First-principles data

a hexagonal zirconium diboride (0001)/cubic cobalt disilicide (111) junction was studied in r²SCAN+rVV10, where its work of separation equals 4.24 J/m², its shortest distance across equals 2.57 Å and its contact potential equals -0.55 eV. a c-BN(110)/1L tin disulfide junction was studied in r²SCAN+rVV10 (remark: this method missed its lab check), where its static permittivity of the film along the normal equals 7.13.